1. Al1 B1 N1 P1(11-20) slab [#156], 9.5 Å thick layer: rev-vdW-DF2 (remark: doubtful: it includes the strain energy of another functional's geometry) surface energy σ 1.50 J m-2
2. HfWN2 [P-6m2], (11-20) surface, 8.8 Å film: vdW-DF-cx E_vac − E_F 3.93 eV
3. Mg2 O6 Si1 Ti1 [#146]: GW (G0W0@PBEsol) calculated VBM–CBM gap 5.70 eV
4. NiAs-type CrTe(11-20) slab, 8.3 Å thick layer: DFT-PBE net magnetic moment μ 1.99 μ_B/atom
5. NbV3O8 [Cmmm]: DFT (r2SCAN) DOS within ~0.4 eV of E_F 0.398 states/eV per atom, spin polarisation near the Fermi level 99.95 %, maximum local spin moment 1.109 Bohr magnetons
6. tin tungsten oxide (SnWO4) [#109]: DFT (LDA) DOS within ~0.4 eV of E_F 0.494 states/eV per atom
7. magnesium titanium oxide (MgTiO3), (0001)-oriented slab, approx. thickness 9 Å, Sr instead of the outermost Mg: r2SCAN+rVV10 calculated minimum direct band gap 3.022 eV
8. Ge1 Sb2 Se2 Te2, P-for-Te substitution (P_Te) (site 1 of 2) in a sheet, 1-in-8 replacement: r2SCAN+rVV10 energy of substitution 0.75 eV
9. Fe-Co compound Fe5Co2 [#12]: PET-OMat-S (machine-learned potential) E_f -0.01 eV per atom
10. galena (PbS) [#225]: DFT (r2SCAN) longitudinal wave velocity of the polycrystalline aggregate 3.743 km s⁻¹, polycrystalline shear wave velocity 2.111 km s⁻¹, Debye temperature Θ_D from the average sound velocity 234.8 K; vs expt.: longitudinal speed of sound = 3450 m/s (300 K, ultrasonic pulse-echo), transverse speed of sound = 1910 m/s (NaCl type), Debye temperature = 227 K (cubic, single crystal)
11. dhcp Ag(0001) slab, 4.7 Å thick layer: DFT (LDA) (remark: doubtful) DOS within ~0.2 eV of E_F 0.299 states/eV per atom
12. Al2 Ge1 O7 Si1 [#8]: SevenNet-0+D3(BJ) (machine-learned potential) volume 10.6 Å³ per atom
13. Cl1 N1 Sr2 [#166], neutral vacant Cl site (Va_Cl), (0001) biaxial strain ε = +1%, 28-atom cell, relative to the pure elements: DFT-PBEsol formation energy 4.46 eV
14. B1 C1 Sc1(11-20) slab [#194], 7.3 Å thick layer: DFT (LDA) E_vac − E_F 3.73 eV
15. Sc3GaAlN5 [I4mm]: DFT-PBEsol (remark: doubtful: the gap is so narrow that the bands may be inverted) hole effective mass (harmonic mean over directions) 0.305 m0
16. beta-NaFeO2-type ZnGeN2(010) slab, 12.8 Å thick layer: DFT-PBEsol surface energy σ 1.80 J m-2
17. Sr4MoWCr2O12 [I4/mmm]: DFT (LDA) (remark: not the ground state) net magnetic moment μ 0.20 μ_B/atom
18. w-InN, neutral interstitial Cu atom (Cu_i), 36-atom simulation cell, -1.5% equibiaxial strain parallel to (0001): DFT-PBEsol largest displacement of a host atom 0.175 angstrom
19. CsKPtCl3Br3 [R3m], (11-20) surface, 15.0 Å film: r2SCAN+D3(BJ)-ATM calculated VBM–CBM gap 1.93 eV
20. Ge1 Sb1 Sc1 Se4 [#160], 2D sheet, layer number N = 1: PBE+D3(BJ) cleavage energy 0.40 J m-2
21. potassium tantalum niobium oxide (K2TaNbO6) [#123], neutral vacant K site (Va_K), 30 atoms per supercell: DFT-PBEsol (remark: doubtful) M_tot per cell 0.000 Bohr magnetons, maximum local spin moment 0.000 Bohr magnetons
22. titanium antimonide (Ti3Sb) [#223], neutral Ti-on-Sb antisite defect (Ti_Sb), 32 atoms per supercell: DFT (r2SCAN) average nearest-neighbor outward relaxation at the defect site -0.082 angstrom, largest displacement of a host atom 0.092 angstrom
23. Ru-Rh-Co-Al compound RuRhCoAl3 [#38], (010) face, 10.3 Å thick layer: DFT (LDA) (remark: doubtful: it includes the strain energy of another functional's geometry) surface energy σ 2.59 J m-2
24. yttrium lutetium tantalum oxide (YLuTa2O8) [#5], Nb-for-Ta substitution (Nb_Ta) (site 1 of 2), 1-in-4 replacement: DFT (r2SCAN) energy of substitution 0.44 eV